Computed values

Task: estimate the DFT-PBEsol result for Ba2Au2GaSn (P21/c) (2 + 2 superlattice).
Answer: density of states within about 0.4 eV of the Fermi energy 0.596 states/eV per atom

Task: estimate the DFT (r2SCAN) result for tetragonal Ta2Ti2WRu3 (P4mm) ((2+2) SL).
Answer: density of states within about 0.4 eV of the Fermi energy 0.498 states/eV per atom

Q: What does hybrid DFT (HSE06) give for tetragonal CdPbZr6 (P4/mmm) ((1+1) SL)?
A: The density of states within about 0.4 eV of the Fermi energy is 0.668 states/eV per atom.

Q: What does vdW-DF3-opt2 give for monoclinic NbMo5 (C2/m)?
A: The density of states within about 0.4 eV of the Fermi energy is 0.570 states/eV per atom.

Q: What does rev-vdW-DF2 give for trigonal SnTeSe (P3m1) ((3+3) SL)?
A: The density of states within about 0.4 eV of the Fermi energy is 0.473 states/eV per atom.

Task: estimate the r2SCAN+rVV10 result for tetragonal CrMoB (P4/nbm) ((2+2) SL).
Answer: density of states within about 0.4 eV of the Fermi energy 0.705 states/eV per atom

Q: What does DFT-PBEsol give for tetragonal SrRhNiSb2 (P4/nmm)?
A: The density of states within about 0.4 eV of the Fermi energy is 0.601 states/eV per atom.

Q: What does vdW-DF-cx give for tetragonal ordered Sr0.5Ca0.5NbO3 (P4/mmm) ((2+2) SL)?
A: The density of states within about 0.4 eV of the Fermi energy is 0.246 states/eV per atom.

Q: What does r2SCAN+SOC give for orthorhombic W2B3 (Cmcm)?
A: The density of states within about 0.4 eV of the Fermi energy is 0.373 states/eV per atom.

Task: estimate the HISS result for orthorhombic CoCu2 (Cmcm).
Answer: density of states within about 0.4 eV of the Fermi energy 0.260 states/eV per atom, spin polarization P close to the Fermi level -18.85 % and max. atomic spin moment m_s 1.976 μ_B

Task: estimate the BEEF-vdW result for LaTa2Sn2 (I4/mmm).
Answer: density of states within about 0.4 eV of the Fermi energy 0.455 states/eV per atom

Task: estimate the OFR2 result for orthorhombic Ag3Al (Pmmn).
Answer: density of states within about 0.4 eV of the Fermi energy 0.307 states/eV per atom

Task: estimate the DFT-PBEsol result for MgCdTe2 (Pmmn) (2 + 2 superlattice).
Answer: density of states within about 0.4 eV of the Fermi energy 0.327 states/eV per atom

Q: What does mTASK give for orthorhombic Nb5Ag (Cmmm)?
A: The density of states within about 0.4 eV of the Fermi energy is 0.858 states/eV per atom.

Task: estimate the hybrid DFT (HSE06) result for trigonal ordered TiSe0.5S0.5 (P-3m1) ((2+2) SL).
Answer: density of states within about 0.4 eV of the Fermi energy 0.395 states/eV per atom

Task: estimate the HISS result for Ba2Co3Rh3Pb4 (P6/mmm) (2 + 2 superlattice).
Answer: density of states within about 0.4 eV of the Fermi energy 0.403 states/eV per atom, spin polarization P close to the Fermi level -1.85 % and max. atomic spin moment m_s 2.075 μ_B